Computed values

C8H24O12Si8 in R-3 was studied in r²SCAN+rVV10 shifted to the HSE06 gap, where its optical absorption edge at 1 μm⁻¹ (direct transitions only) equals 7.96 eV, its calculated absorption onset energy minus bandgap equals 0.52 eV, its optical absorption edge at 10 μm⁻¹ (direct transitions only) equals 9.18 eV, its direct absorption coefficient at 589 nm equals 0.00 per μm and its maximum theoretical PV efficiency for a 0.5-micrometer-thick absorber (direct absorption only) equals 0.0 %. Cu₂SO₄ in Fddd was studied in r²SCAN+rVV10, where its effective mass of electrons equals 0.85 m₀. Ni3Sn-type MoRh₃ was studied in r2SCAN, where its minimum molybdenum–rhodium bond distance d_min equals 2.68 angstrom. Within r2SCAN, V12Si3P in Pmmm is found to have a V 3d orbital occupancy per atom of 4.1, a centre of gravity of the occupied V 3d states with respect to the Fermi energy of -1.55 eV, a Si 3p orbital occupancy per atom of 3.2, a centre of gravity of the occupied Si 3p states with respect to the Fermi energy of -3.51 eV, a P 3p orbital occupancy per atom of 3.8 and a centre of gravity of the occupied P 3p states with respect to the Fermi energy of -4.87 eV. Within r2SCAN, PdPtAl₃ in P3m1 is found to have a ⟨V_Bader⟩(Pd) of 27.1 Å³, a ⟨V_Bader⟩(Pt) of 32.1 Å³ and a ⟨V_Bader⟩(Al) of 6.8 Å³. Within r2SCAN, Cr₃RhIr₂ in Imma is found to have a magnetic moment per atom of 0.00 Bohr magnetons per atom. Ba₂CeCu₂S₅ in C2/m was studied in r²SCAN shifted to the HSE06 gap, where its calculated absorption onset energy minus bandgap equals 0.25 eV, its optical absorption edge at 10 μm⁻¹ (direct transitions only) equals 2.07 eV, its direct absorption coefficient at 589 nm equals 10 per μm and its maximum theoretical PV efficiency for a 0.5-micrometer-thick absorber (direct absorption only) equals 24.7 %. Within r²SCAN+U, CaBiCrO5 in Pbca is found to have an average Bader charge of Ca of 1.64 e, an average Bader charge of Bi of 1.94 e, an average Bader charge of Cr of 2.11 e and an average Bader charge of O of -1.14 e.